Calculated properties

Q: What does rev-vdW-DF2//r2SCAN+rVV10 give for the reaction Mo(NMe2)4 → Mo(NMe2)3* + NMe2* (Mo(NMe2)4 = tetrakis(dimethylamido)molybdenum) at a full inhibitor layer of (dimethylamino)trimethylsilane (bound by SiMe3(NMe2) → SiC5H14N* + ½ H2; 2.0 per nm²), less one molecule per cell, on bare W(110) slab (1.48 nm² cell) (remark: not checked against measurements)?
A: The apparent barrier (transition state vs. separated reactants) is -1.95 eV, the activation energy E_a referenced to the adsorbed state is 0.64 eV, the TS energy on the inhibited surface relative to that on the uninhibited surface, each at its best site is 2.29 eV and the adsorbed-product state energy with respect to the isolated reactants is -2.29 eV.

Q: What does GGA-PBEsol give for the Ni vacancy on Ni/Si-terminated fluorite NiSi2(110) (ideal cut) (remark: the same calculation in r2SCAN missed its lab check on pure metals' adatoms; its lowest form is Si vacancy plus Si on Ni's site; a lower path may exist; this ideal face wouldn't be stable in equilibrium)?
A: The migration barrier parallel to [-110] is 1.31 eV and the saddle-point energy for hopping along [-110], referenced to the unreconstructed defect is 1.19 eV.

Task: estimate the r2SCAN+rVV10 result for the reaction Ti(NMe2)4 → C8H23N4Ti* + H* (by C-H scission; Ti(NMe2)4 = tetrakis(dimethylamido)titanium) on bare Ru(0001) (1.01 nm² cell) (remark: crowded by its periodic images).
Answer: d_TS(C–H) of the bond cleaved in the reaction 1.52 Å, lower bound on the imaginary frequency of the transition state 956 cm⁻¹ and zero-point correction to the TS energy referenced to the separated reactants -0.10 eV

Task: estimate the r2SCAN+rVV10 result for a surface Ti atom (bonded to H and 8 Si, and to C and Co of the adsorbate; level with the adsorbate-free surface's top heavy atom) beside intact adsorbed CoCp2 on bare, unpassivated (001) surface of the C54 polymorph of TiSi2 (coverage 0.64 per nm²) (remark: the thin slab distorts; the surface is metastable, as it has a lower form; partly dissociated, with a bond stretched by over 18%).
Answer: bond length d(Ti-H) 2.07 Å, shortest Ti-Si bond distance 2.55 Å, longest Ti–Si bond length 2.94 Å, Ti–C bond length to the adsorbate 2.45 Å and Ti–Co bond length to the adsorbate 2.54 Å

Q: What does LAK on r2SCAN geometries give for a Ga atom (bonded to 5 O; 3.75 Å from the defect) at interstitial H (charge -1; as a hydroxyl; nearest metals Ga at 2.2 Å, In at 2.5 Å, Zn at 2.6 Å, Ga at 2.7 Å and Ga at 2.8 Å) in a-InGaZnO4 (cooling rate 3 K/ps) (remark: such values missed their lab check; a learned potential made the glass; it may ionize in a larger cell; metals trap two of the electrons, and in HSE06 such forms are almost never as stable as charge +1; includes a lasting rearrangement of the glass)?
A: The gallium-71 quadrupolar coupling C_Q is -15.6 MHz.

Task: estimate the rev-vdW-DF2 result for the reaction cyclo[C(CH2CH3)CH2CH2CHCH]* → EtCpH* + H* on Rh(111) (EtCpH: 1-ethylcyclopentadiene).
Answer: length of the breaking C-H bond in the transition state 1.35 Å, TS imaginary mode frequency with a frozen slab (absolute value) 414 cm⁻¹, net adsorbate charge at the transition state from Bader analysis -0.10 e and ΔE_ZPE‡ for the forward reaction -0.11 eV

Q: What does HSE06 ΔSCF on r2SCAN+rVV10 geometries give for a surface In atom (bonded to 4 O, and to Cl of the adsorbate; 1.0 Å below the adsorbate-free surface's top heavy atom) beside reacted MoO2Cl2 (split into ClMoO2 (on In and O) and Cl (on In)) on pristine bixbyite-type In2O3(111) (coverage 0.56 per nm²) (remark: its lab check passed, but had no case like this; other products may be lower)?
A: The In 3d5/2 relative binding energy (substrate line set to zero) is 0.58 eV.

Task: estimate the r2SCAN+rVV10 result for the (111) surface of non-polar orthorhombic (Pbcn) Hf0.5Zr0.5O2 (with water at a chemical potential of -1.5 eV from a free molecule's energy at 0 K, lowest termination found) (remark: not checked against measurements).
Answer: water coverage 4.1 H2O per nm²

Task: estimate the ωB97M-V//ωB97X-D3(BJ) result for the gas-phase dissociative electron attachment e⁻ + OsO2 → OsO⁻ + O (remark: not checked against measurements).
Answer: thermochemical onset at 0 K 4.21 eV

Q: What does HSE06 (relaxed in HSE06) give for the O-site N dopant in amorphous InGaZnO (In/Ga/Zn = 2/1/2) (mean over sites) (remark: a learned potential made the glass; not checked against measurements, and a related check on crystals missed; the RPA puts such levels lower in energy)?
A: The transition level ε(+1/-1) measured down from the CBM is 0.67 eV.

Task: estimate the CCSD(T)//ωB97X-D3(BJ) result for the gas-phase dissociative ionization e⁻ + AlMe2(GeH3) → AlMe2⁺ + GeH3 + 2 e⁻ (remark: not checked against measurements).
Answer: thermochemical onset at 0 K 9.20 eV

Q: What does r2SCAN+rVV10 give for the reaction Si-CH3 + H2 → Si-H + CH4 of one molecule with one Si-CH3 bond in Si30C10O55H30 model of organosilicate glass (SiCOH) with a methyl-to-silicon ratio of 1:3 (lowest found in a search over such bonds) (remark: this method missed its lab check on reaction energies; the glass is a bond-switching model)?
A: The final-state energy relative to the free reactant molecule and pristine glass (by-product in the gas phase, negative if exoergic) is -0.12 eV.